trigonal ordered Zr₀.₅Ti₀.₅S₂ (P-3m1), -2.25% biaxial strain parallel to (0001) / DFT-LDA / energy relative to the unstrained cell: 11.80 meV/atom / mean in-plane stress, positive in tension: -4.176 GPa